Computed values

compound; system; theory; remark; result
hydroxylated m-HfO2(-111) with 2.3 terminal and 2.3 bridging OH groups per nm²; reaction O-H* + TaCl5 → O-TaCl4* + HCl (first ligand exchange), slab model with a 1.31 nm² lateral cell; ωB97M-V//r²SCAN+rVV10; "r2SCAN+rVV10 missed its lab check on barriers; other bonds change too; the path ends above the lowest product, and the step's own rise may be far lower; the saddle may be that of another motion"; overall barrier height, largest energy difference between any state and a later, higher one, counting desorption 1.81 eV
outward migration of nitrogen at the Ru(10-15) stepped surface; subsurface (up to 2.15 Å deep) → surface, most stable site of each, for the weakest-bound N at 4.9 atoms/nm² (5/cell), others still adsorbed; RPBE on rescaled rev-vdW-DF2 geometries; "not checked against measurements; a lower route may have been missed"; overall activation energy (no ZPE) 0.40 eV
boron ingress at the Al/Ru-terminated (110) face of RuAl; 1.3 boron atoms nm⁻², surface to subsurface (depth ≤ 2.15 Å), most stable site in each region; r²SCAN+rVV10 on rescaled rev-vdW-DF2 geometries; "not checked against measurements; the slab may have a lower magnetic state"; overall activation energy (no ZPE) 0.96 eV
inward diffusion of H into Si-terminated hexagonal MoSi2(10-11); most weakly bound atom of a 9.8 atoms/nm² H adlayer (7 per cell), the rest remaining adsorbed, from its most stable subsurface site within 2.15 Å of the surface to its most stable site at a depth of 2.15–4.3 Å; r²SCAN+rVV10 on rescaled rev-vdW-DF2 geometries; not checked against measurements; overall activation energy (no ZPE) 0.56 eV
O penetration into Ir(100); 1.7 oxygen atoms nm⁻², surface to subsurface (depth ≤ 2.15 Å), most stable site in each region; rev-vdW-DF2; "this method missed its lab check; the real surface reconstructs, unlike this one"; "overall activation energy (no ZPE) 3.41 eV; ZPE correction to Ea -0.01 eV; pre-exponential factor at 300 °C 3e+12 s⁻¹"
hydroxylated wurtzite ZnO(10-10), with 3.0 terminal OH, 3.0 bridging OH and 3.0 H2O per nm²; reaction O-H* + SiCl4 → O-SiCl3* + HCl (first ligand exchange), 1.34 nm² cell; HSE06-D3(BJ)//r²SCAN+rVV10; "r2SCAN+rVV10 missed its lab check on barriers; a barrierless path may exist; a higher saddle may lie on the way; a lower path may exist; a surface atom is also pulled from its site; the path ends above the lowest product, and the step's own rise may be far lower; the saddle covers only part of the step"; overall barrier height, largest energy difference between any state and a later, higher one, counting desorption 1.94 eV
F migration (inward) at NiAl(100) (Al termination); 1.5 fluorine atoms nm⁻², surface to subsurface (depth ≤ 2.15 Å), most stable site in each region; RPBE on rescaled rev-vdW-DF2 geometries; not checked against measurements; overall activation energy (no ZPE) 4.70 eV
pristine (001) facet of anatase TiO2; "etch step (*Cl)2(*O)TiCl2 → the surface without it + TiCl4(g) (TiCl4 leaving; once the site has reacted with 4 HCl), periodic surface cell, 1.28 nm² in area"; r²SCAN+rVV10; "not checked against measurements; it's only for a move to another site; other bonds change too; the saddle may be that of another motion; the surface is metastable, as it has a lower form"; maximum energy climb along the path through desorption, from any state to a later one 2.05 eV